Calculated properties

Task: estimate the r2SCAN result for TiRh4Zn2Si in P4/mmm.
Answer: field gradient Vzz (Si) -0.21 ×10²¹ V/m² and field gradient's asymmetry (Si) 0.00

Q: What does r2SCAN give for BaZnInSn2 in I-4m2?
A: The field gradient Vzz (Sn) is -6.49 ×10²¹ V/m² and the field gradient's asymmetry (Sn) is 0.99.